## K3Ca2PuO6 (space group C2/m)
r²SCAN+U results
convex hull distance ΔE_hull: 0.0 meV per atom
density: 4.65 g/cm3